Calculated properties

Crystal; Symmetry; Method; Sizes of the largest moments within atomic spheres (Mn) [μB]
TiMn3O6; P1; hybrid DFT (HSE06); 4.11